DFT results

## zinc-blende CdTe (F-43m), vacancy of Cd, net spin 1 μB at charge -1 and 0 μB at charge -2
HISS results
remark: one charge is never the lowest (negative U); this method missed its lab check
(-/2-) thermodynamic transition level above the valence band edge: 0.58 eV
(-/2-) thermodynamic transition level below the conduction band edge: 1.26 eV

## reaction Ir(MeCp)(chd)* → Ir(cyclo[CH2CHCHCHCHCH])(MeCp)* + H* on Ir(211) precovered with 1.6 (MeCp) per nm², 1.82 nm² cell, chd: 1,3-cyclohexadiene
r²SCAN+rVV10//rev-vdW-DF2 results
remark: the same calculation in rev-vdW-DF2 missed its lab check on clean surfaces' barriers; an adsorbate's ring lies on the surface, and has nearly left its metal
activation barrier relative to the adsorbed reactant: 0.81 eV

## Ga(CH<sub>3</sub>)<sub>3</sub> + HBr → Ga(CH<sub>3</sub>)<sub>2</sub>Br + CH<sub>4</sub> TS (protolysis, gas phase), S = 0 pathway
ωB97X-D3(BJ) results
absolute value of the imaginary frequency: 734 cm⁻¹
sum of Hirshfeld atomic charges Σq over the fragment from reactant 1: 0.04 e

## adsorbed Al(CH<sub>3</sub>)<sub>2</sub>ClI splitting into adsorbed Al(CH<sub>3</sub>)ClI and CH<sub>3</sub> on θ-CuAl<sub>2</sub>(101) (Al/Cu-terminated)
harmonic transition-state theory on rev-vdW-DF2 results
remark: this method missed its lab check on barriers; an earlier saddle may be higher
log10 of the forward rate constant in s⁻¹ at 200 °C: 4.8
log10 of the forward rate constant in s⁻¹ at 300 °C: 6.2
log10 of the forward rate constant in s⁻¹ at 400 °C: 7.2
log10 of the site-normalized backward rate constant in s⁻¹ at unit coverages, 300 °C: 2.8

## H<sub>2</sub>F<sub>3</sub>⁻ attack in water that opens the Si(OH)<sub>2</sub>O(SiH<sub>2</sub>O)<sub>2</sub> ring (a cluster mimicking strained SiO<sub>2</sub>) at the Si–O bond of Si(OH)<sub>2</sub>-O, 3 extra explicit H2O, [etchant] = 1 M, associative pathway
PBE0-D3(BJ)/SMD//B3LYP-D4 results
remark: this method missed its lab check
maximum Gibbs energy rise from the reactants or any minimum to a later transition state at 25 °C: 53.1 kJ mol⁻¹
per-bond log10 TST rate (rate in s⁻¹) for 1 M etchant at T = 25 °C: 3.5

## amorphous indium-zinc oxide (2:1 In:Zn), In atom (bonded to 4 O at 2.00 to 2.15 Å), undefected host, quenched structure no. 7
LAK on r²SCAN geometries results
remark: such values missed their lab check, which had only other elements; a learned potential made the glass; the sign means little, as η is near 1
¹¹⁵In nuclear quadrupole coupling constant (C_Q): -245 MHz

## amorphous In-Ga oxide (In:Ga = 1:2), O atom (bonded to 3 Ga; 2.86 Å from the defect) at interstitial H (charge -1; as a hydroxyl; nearest metals Ga at 2.5 Å, Ga at 2.6 Å, In at 2.6 Å, Ga at 2.8 Å and In at 2.8 Å)
HSE06 on r²SCAN geometries results
remark: such values missed their lab check; a learned potential made the glass; metals trap two of the electrons, and in HSE06 such forms are almost never as stable as charge +1; includes a lasting rearrangement of the glass
¹⁷O quadrupolar coupling constant C_Q: 5.22 MHz

## RuTi (Pm-3m, no. 221), point defect Ta<sub>Ru</sub>
optB86b-vdW on r²SCAN geometries results
remark: not checked against measurements
defect formation energy of dissolved Ta, chemical potentials fixed by bulk Ta and bulk Ru: 1.70 eV

## amorphous indium-gallium oxide (3:1 In:Ga), Ga atom (bonded to 4 O; 3.96 Å from the defect) at interstitial H (charge +1; as a hydroxyl; nearest metals Ga at 2.2 Å, In at 2.6 Å, In at 2.6 Å, In at 2.7 Å and In at 2.7 Å)
HSE06 on r²SCAN geometries results
remark: such values missed their lab check; a learned potential made the glass
gallium-71 quadrupolar coupling C_Q: -14.9 MHz

## non-crystalline In–Ga–Zn oxide with [In]:[Ga]:[Zn] = 1:3:6, O atom (bonded to 2 Ga and 1 Zn; 2.62 Å from the defect) at interstitial H (charge -1; as H on metal; nearest metals Zn at 1.6 Å, Zn at 1.7 Å, Zn at 2.8 Å, Zn at 2.8 Å and Ga at 2.9 Å)
r²SCAN results
remark: such values missed their lab check; a learned potential made the glass; usually not the lowest form at this charge; includes a lasting rearrangement of the glass
¹⁷O quadrupolar coupling constant C_Q: 5.91 MHz
EFG asymmetry parameter η: 0.39

## an Al vacancy near the interface of Si3N4 on the polar faces of Al0.25Ga0.75N, 5.8 Å into the Al0.25Ga0.75N from interface 1, the metal face, (0001), of Al0.25Ga0.75N against Si3N4, at a site bonded to 4 N
HSE results
remark: one site in one model; this method missed its lab check
isotropic 14N hyperfine splitting constant of the atom bearing the most spin density, in the -2 charge state: 38.0 MHz

## BN, struck N lattice atom, hexagonal BN structure, atom with 3 B neighbours, 192 atoms at 0 K, lattice from r2SCAN+rVV10, recoil direction [0 -1 1 0.32] (63° from a bond), passing 1.2 Å from the B atom 2.6 Å along the path
r²SCAN molecular dynamics results
remark: not checked against measurements
total formation energy of the relaxed defects left by a recoil of 24.8 eV: 11.08 eV

## α-quartz SiO<sub>2</sub>(10-10) bearing 7.6 vicinal Si-OH per nm², N atom (in C2H8N, which has no bond to the surface; bonded to 2 H and 2 C; donating 2 H bonds to O) of reacted HNMe2 (turned into C2H8N (with H from the slab, with no bond to the surface)), surface concentration Γ = 0.76 nm⁻²
r²SCAN on r²SCAN+rVV10 geometries results
remark: other products may be lower
ground-state partial charge on N from Bader analysis: -1.25 e
q<sub>Bader</sub>(N) with the core hole (hole charge included): -1.23 e
Bader electrons gained by the adsorbate upon core-hole creation (overestimates the charge transfer): 0.14

## Si(100)(2×1) with two H atoms per dimer (one on each Si), etch step (*Si)2(*SiH)Si• + CF4(g) → (*Si)2(*SiH)SiF + CF3(g) (the dangling bond taking F from CF4), simulation box with 1.18 nm² in-plane area
r²SCAN+rVV10 results
r(Si–F) (newly formed bond, product): 1.62 Å

## Al(CH<sub>3</sub>)<sub>2</sub>Cl* → Al(CH<sub>3</sub>)<sub>2</sub>* + Cl* on Al/Co-terminated CoAl(110) with 6.6 Cl per nm² already adsorbed, slab area 0.91 × 10⁻¹⁴ cm² per cell
harmonic transition-state theory on rev-vdW-DF2 results
remark: this method missed its lab check on clean surfaces' barriers; an adsorbed state may be short-lived; the program warned about an electronic state; the layer rearranges into a higher form than its reference, and a lower one may exist; no saddle, and the path may rise further; may be too fast, as any rise to the separated fragments isn't counted
log10 of the forward rate constant in s⁻¹ at 200 °C: 7.9
log10 of the forward rate constant in s⁻¹ at 300 °C: 8.7
log10 of the forward rate constant in s⁻¹ at 400 °C: 9.3

## bare Rh(111), band of the C-C stretch of CH bonded to two C and Ru (the higher in wavenumber of 2 such; 2 modes per cell) at the reacting site after the step RuCp2 → Ru(C5H5)* + C5H5*, 1.0 nm² cell
r²SCAN+rVV10 results
remark: not checked against measurements; the product may have lower forms
out-of-plane IR intensity per cell: 0.2 km/mol

## hydroxylated anatase TiO<sub>2</sub>(001) slab with 4.7 terminally bound OH per nm² of surface, Ti atom (in C11H19O2Ti; bonded to 2 O and 5 C, and to O of the surface) of the adsorbed product of the step O-Ti(C5Me5)(OMe)2* + H2O → O-Ti(C5Me5)(OH)(OMe)* + MeOH (earlier: Ti(C5Me5)(OMe)3 binds at O-H and loses OMe as MeOH), surface concentration Γ = 0.78 nm⁻²
PBEsol ΔSCF on r²SCAN+rVV10 geometries results
remark: not checked against measurements; the real surface's full reconstruction is left out; the product may have lower forms; less sure for a transition metal in a compound
core-level Ti 2p3/2 binding-energy shift (relative to Ti bonded to 3 O and 5 C in gaseous Ti(C5Me5)(OMe)3): 0.91 eV

## SiIN(C(CH<sub>3</sub>)(NCH(CH<sub>3</sub>)<sub>2</sub>))(CH(CH<sub>3</sub>)<sub>2</sub>)* on Co/Si-terminated CoSi<sub>2</sub>(110)
RPBE//rev-vdW-DF2 results
remark: the same calculation in rev-vdW-DF2 missed its lab check
formation energy, gas references CH<sub>4</sub>, NH<sub>3</sub>, SiH<sub>4</sub>, HI and H<sub>2</sub>: 7.97 eV

## AlN(10-10) terminated by one F per top Al and one H per top N, with 3.2 N/nm² substituted by 3 F apiece, removal of one surface atom as AlF3(g), periodic surface cell, 0.93 nm² in area
rev-vdW-DF2//r²SCAN+rVV10 results
remark: not checked against measurements; a rebuilt layer, which a real surface needn't reach; an upper bound
removal energy at the easiest site found, with any ligands taken from the surface: 2.00 eV

## non-crystalline In–Ga–Zn oxide with [In]:[Ga]:[Zn] = 10:1:1, In atom (bonded to 5 O; 2.93 Å from the defect) at interstitial H (charge -1; as a hydroxyl; nearest metals Ga at 2.5 Å, In at 2.7 Å, In at 2.9 Å, In at 2.9 Å and In at 2.9 Å)
r²SCAN results
remark: such values missed their lab check, which had only other elements; a learned potential made the glass; metals trap two of the electrons, and in HSE06 such forms are almost never as stable as charge +1
¹¹⁵In nuclear quadrupole coupling constant (C_Q): 324 MHz
EFG asymmetry parameter η: 0.69

## free-standing HfO<sub>2</sub> slab (parent phase: tetragonal P42/nmc, orientation: (001), cation layers: 6), 1 O removed from each face of the 25 Å² slab cell with 2 Cl added for each one, indexed using cell edges of 3.6, 3.6 and 5.2 Å
r²SCAN on r²SCAN+rVV10 geometries results
remark: not checked against measurements; the bare film is only metastable; it may have no barrier to the lower form; only metastable
formation energy of the Cl-substituted slab from the clean slab and HCl with loss of H<sub>2</sub>O, per O replaced by 2 Cl (negative if favourable): -0.038 eV

## MFM capacitor at V = 0 (film: Pca21 Hf<sub>0.5</sub>Zr<sub>0.5</sub>O<sub>2</sub> (111), both electrodes: Ru (0001)), 6 cation planes thick, ordered alloy, hcp Ru strained to fit the film, abrupt single-domain model, polarization counted from cubic fluorite, with Sc in place of all the outermost cations and 1/2 O removed for each outermost cation at its top interface, at the bottom electrode
PBEsol on r²SCAN+rVV10 geometries results
remark: the same calculation in r2SCAN+rVV10 missed its lab check; includes any change in the interface's bonding
change in the interfacial barrier E<sub>C</sub> − E<sub>F</sub> on ferroelectric switching (P away from minus toward the electrode): -0.16 eV

## amorphous In-Ga-Zn oxide (In:Ga:Zn = 1:2:1), In atom (bonded to 6 O at 2.08 to 2.34 Å), defect-free, quenched sample 6
LAK on r²SCAN geometries results
remark: such values missed their lab check, which had only other elements; a learned potential made the glass
¹¹⁵In nuclear quadrupole coupling constant (C_Q): 207 MHz

## transition state of the gas-phase ligand exchange Pt(acac)2 + AlI3 → Pt(acac)I + Al(acac)I2, singlet path; acac: acetylacetonate
ωB97X-D3(BJ) results
Pt···O separation in the bond undergoing cleavage: 1.98 Å
Mayer bond order of the scissile platinum–oxygen bond: 0.83
Al···I separation in the bond undergoing cleavage: 2.79 Å
Mayer bond order of the scissile aluminum–iodine bond: 0.67
forming Pt–I bond length: 2.89 Å
Mayer bond order of the developing platinum–iodine bond: 0.46